Computed values

Formula & Symmetry & Case & Theory & Remark & Result \\
\hline
GaAs (F-43m) with Ge on 3.7% of the Ga sites (8.1×10²⁰ cm⁻³) & - & periodic array of neutral dopants, at the undoped r2SCAN lattice, no spin-orbit coupling & HSE06 on r2SCAN geometries & not checked against measurements & energy of the L valley above the CBM (undoped) 0.405 eV \\
amorphous SiO2 with 4.1 Si-CH3 per nm² & - & etch step (*O)2Si(CH3)2 + H2O(g) → (*O)Si(CH3)2(OH) + *OH (H2O breaking the Si-O back bond), at the Si that starts bonded to O at 1.64, O at 1.65, C at 1.84 and C at 1.85 Å, whose 1.64 Å bond breaks, 1.45 nm² cell & r2SCAN+rVV10 & one patch of a glass that a learned potential made; one site of one small amorphous model & zero-point energy term ΔZPE in the reaction barrier from the adsorbed state -0.05 eV; ZPE correction to ETS (referenced to the separated reactants) 0.01 eV; ZPE correction to the reactant adsorption energy 0.07 eV \\
gas-to-solid reaction forming one MoSi2(s) from MoCl5(g) and 13/4 SiH2I2(g), with 5/4 SiCl4(g) and 13/2 HI(g) as by-products & - & - & optB88-vdW//rev-vdW-DF2 & this method missed its lab check, putting depositions too far uphill & electronic energy of reaction 0.01 eV; Gibbs free energy change at 200 °C for gaseous reactants and products each at 1 bar -1.96 eV; Gibbs free energy change at 300 °C for gaseous reactants and products each at 1 bar -2.31 eV; Gibbs free energy change at 400 °C for gaseous reactants and products each at 1 bar -2.67 eV \\
first-order saddle point on the gas-phase protolysis pathway from SnCl2 + HCOOH to Sn(HCOO)Cl + HCl & - & singlet-state reaction & ωB97X-D3(BJ) & - & length of the developing hydrogen–chlorine bond 1.32 angstrom; BO_Mayer(H–Cl) of the forming bond 0.88 \\
polar orthorhombic (Pca21) HfO2 with Ti on 6.25% of the cation sites & - & (001) film at -3% biaxial strain, one quasi-random Hf30Ti2O64 cell & r2SCAN+rVV10 & - & effective coordination number of Ti 6.4; average bond length of Ti 2.013 angstrom; effective coordination number of Hf 6.8; average bond length of Hf 2.105 angstrom; effective coordination number of O 3.4; average bond length of O 2.095 angstrom \\
an O vacancy with added N near the interface of amorphous SiO2 on amorphous InGaZnO4 (model 2) & - & 0.5 Å into the amorphous SiO2 from interface 2 & r2SCAN & one site in one model; a metastable level in HSE06; the same calculation in HSE06 missed its lab check & thermodynamic charge-state transition energy (+2/+1) measured from the valence band top of amorphous InGaZnO4 1.01 eV; thermodynamic charge-state transition energy (+1/0) measured from the valence band top of amorphous InGaZnO4 0.55 eV \\
clean m-HfO2(-111) & - & C atom (bonded to H, O and 2 C) of intact adsorbed iPrOH, adsorbate coverage of 0.76 per nm² & r2SCAN on r2SCAN+rVV10 geometries & - & Q_Bader of C (ground state) 0.49 e; Bader atomic charge q(C) in the core-hole final state, hole charge counted -0.58 e; change in adsorbate Bader electron population from the ground state to the core-hole state (overestimates electron transfer) 0.14 \\
SiCl2F* on Si-terminated Mo5Si3(110) & - & - & RPBE//rev-vdW-DF2 & the same calculation in rev-vdW-DF2 missed its lab check & formation energy referenced to gas-phase HF, SiH4, HCl and H2 -2.70 eV \\
ion-pair production in the gas phase (e + ScCl3(NH3) → NH3⁺ + ScCl3⁻ + e) & - & - & B2GP-PLYP-D3(BJ)//ωB97X-D3(BJ) & not checked against measurements & Eth (thermochemical, 0 K) 9.89 eV \\
SiBrCl* on Si-terminated Mo3Si(110) & - & - & rev-vdW-DF2 & - & adsorbate net charge from Bader charge analysis -0.27 e; adsorption-induced work function change at a coverage of one adsorbate per 1.35 nm² 0.20 eV; harmonic ν_max of the adsorbate 528 1/cm \\
pair of neutral Zr and Cs atoms in vacuum & - & for the lowest-energy unrestricted determinant found & scalar-relativistic r2SCAN & - & N↑ − N↓ at 2.4 Å separation 3; N↑ − N↓ at 2.6 Å separation 5; N↑ − N↓ at 2.8 Å separation 5; N↑ − N↓ at 3 Å separation 3 \\
Si(OEt)4 adsorbed on bare amorphous InGaZnO4 & - & adsorbed without dissociation, 0.86/nm² & r2SCAN+rVV10 & one small patch, and a learned potential made the glass; at best metastable, as a reacted form is lower in r2SCAN+rVV10 & Q_Bader(adsorbate), net 0.18 e; vacuum level shift upon adsorption -1.06 eV \\
gas-phase Mo(CO)3 fragmentation yielding Mo(CO)2 and CO & - & - & B2GP-PLYP-D3(BJ)//ωB97X-D3(BJ) & not checked against measurements; a ground state's spin is unsure & bond dissociation energy D_0 2.77 eV \\
gaseous Ir(CO)(PMe3) & - & name: carbonyl(trimethylphosphine)iridium & binary-encounter-Bethe (BEB) theory on Hartree-Fock orbitals with an ωB97M-V threshold & not checked against measurements; Hartree-Fock's electronic state may differ from DFT's & total electron-impact ionization cross section at 8 eV 0.130 Å²; total electron-impact ionization cross section at 10 eV 0.835 Å²; total electron-impact ionization cross section at 12 eV 2.10 Å²; total electron-impact ionization cross section at 15 eV 4.20 Å²; total electron-impact ionization cross section at 20 eV 8.50 Å²; total electron-impact ionization cross section at 30 eV 15.0 Å² \\
lone iridium adatom at a B step on Ir(111) whose edge has nickel in every second site & - & - & transition-state theory on r2SCAN+rVV10 with PBEsol's prefactor & this method missed its lab check on barriers; the adatom is metastable, as it's lower once it enters or rearranges the surface; the slab's magnetism may be an artefact; the added element's arrangement is assumed; the prefactor is assumed, and may be tenfold off & per-path rate constant for interlayer exchange down the step at 25 °C 3.2e+06 s⁻¹; per-path rate constant for interlayer exchange down the step at 100 °C 5e+07 s⁻¹; per-path rate constant for interlayer exchange down the step at 250 °C 1.1e+09 s⁻¹; per-path rate constant for interlayer exchange down the step at 400 °C 6.4e+09 s⁻¹ \\
reactant complex of the gas-phase reaction Mo(cyclo[CH2CHCHCHCHCHCH])(CO)2 + cyclo[NHSiH2NHSiH2] → MoH(cyclo[CH2CHCHCHCHCHCH])(cyclo[NSiH2NHSiH2])(CO)2 & - & singlet; second reactant: a molecular model of a silazane ring of two Si; surface modeled: silicon nitride & PW6B95-D3(BJ)//ωB97X-D3(BJ) & not checked against measurements; a structure keeps a stray imaginary mode & enthalpy relative to the separated reactants at 298 K -118.0 kJ/mol \\
C2H2/Ni(111) & - & - & r2SCAN+rVV10//rev-vdW-DF2 & the same calculation in rev-vdW-DF2 missed its lab check on binding energies & ΔG_ads (harmonic approximation, 200 °C, 10 Pa) -1.76 eV; ΔG_ads (harmonic approximation, 300 °C, 10 Pa) -1.51 eV; ΔG_ads (harmonic approximation, 400 °C, 10 Pa) -1.25 eV \\
reaction Mo((CH3)3CN)2(N(CH3)2)2* → Mo(CH3C(CH2)(CH3)N)((CH3)3CN)(N(CH3)2)2* + H* on Mo(321) & - & - & RPBE//rev-vdW-DF2 & - & activation energy (Ea) relative to the adsorbed reactant state 0.60 eV; transition-state energy relative to the gas-phase reactant -0.15 eV \\
SiCl4 adsorbed on the hydroxylated (0001) surface of α-Al2O3, with 15.3 bridging OH groups per nm² & - & adsorbed without dissociation, 0.73/nm² & ωB97M-V//r2SCAN+rVV10 & not checked against measurements & binding energy to the surface (negative if bound) -0.49 eV \\
Al3Lu & Pm-3m, cubic & Lu lattice sites left vacant at random, Lu-site fraction 23%, overall site fraction 5.8/100, no phonons, direction-averaged & r2SCAN + Kubo-Greenwood on PBEsol geometries & not checked against measurements & electrical resistivity in the T → 0 limit 52.2 μΩ·cm; ρ_res/c (c = defect concentration) 9.0 μΩ cm per % of sites \\
reaction Ru(chd)(CO)3* → Ru(cyclo[CH2CHCHCHCHCH])(CO)3* + H* on Ru(10-15) & - & chd: 1,3-cyclohexadiene & r2SCAN+rVV10//rev-vdW-DF2 & this method puts whole depositions too far uphill & ΔE of reaction with adsorbates at infinite separation -1.27 eV \\
aqueous [LaF4(OH)]²⁻ ion & - & trigonal bipyramid, spin singlet & B3LYP-D4/C-PCM with no outer waters & - & min. bond length (La-F) 2.343 angstrom; length of the longest lanthanum–fluorine bond 2.379 angstrom; length of the La–O(H) bond 2.416 angstrom \\
β-Si3N4(0001) with 6.0 OH and 6.0 NH per nm² & - & dicarbonyl(cyclopentadienyl)(ethyl)ruthenium adsorbed, 1.50 nm² cell & r2SCAN+rVV10 & the slab has a lower form & shift in the slab cell's dipole moment caused by adsorption (positive end towards vacuum counted as positive) 0.58 e Å; shift in the adsorption energy due to zero-point vibrations 0.01 eV; harmonic adsorption entropy at 250 °C and 1 bar -184 J/(mol K) \\
Si0.5Ge0.5(100)-(2×1) slab with every dimer atom bonded to a single H & - & etch step (*Si)2(*SiH)GeH + HCl(g) → (*Si)(*SiH)GeHCl + *SiH (HCl breaking the Ge-Si back bond), starting geometry around one Ge atom: Ge-H bond of 1.54 Å, Ge-Si bonds of 2.40, 2.41 and 2.44 Å, in a cell of 1.22 nm² & HSE06-D3(BJ)//r2SCAN+rVV10 & r2SCAN+rVV10 missed its lab check on barriers; a lower path may exist; one random arrangement of the alloy; other bonds change too & barrier height measured from the adsorbed state 1.95 eV; ETS relative to the separated reactants 1.71 eV; reverse reaction barrier with an intermediate as the initial state 0.50 eV; overall barrier (largest rise from any state to a later one) 1.95 eV \\